Calculated properties

- orthorhombic Y$_6$BiS$_4$ (#63): r²SCAN+rVV10 volume per atom 23.4 Å³ per atom
- MgHg2Se3 (Imm2), temperature: 300, doping: 20: scattering in proportion to the density of states in r²SCAN with spin-orbit coupling thermopower at p = 10²⁰ cm⁻³ and T = 300 K with a scattering rate proportional to the density of states 70 uV/K
- MoSi2-type Hf2Cu (I4/mmm): r²SCAN heat of formation -0.15 eV atom⁻¹
- La2Rh3Ge (R-3m), (01-12) surface: r²SCAN γ$_{surf}$ 1.17 J m-2
- (001) orthorhombic SrTi$_2$O$_5$ surface (#63): r²SCAN γ$_{surf}$ 0.73 J m-2
- (010) orthorhombic Ti$_3$Sn$_7$O$_{20}$ surface (#65): r²SCAN γ$_{surf}$ 1.05 J m-2
- (101) orthorhombic TiCoSi surface (#62): RPBE RPBE molecular adsorption energy of NH$_3$ -0.91 eV
- tetragonal Ra$_2$VO$_4$ (#139): r²SCAN+U shear modulus G 41 GPa, Young's modulus 107 GPa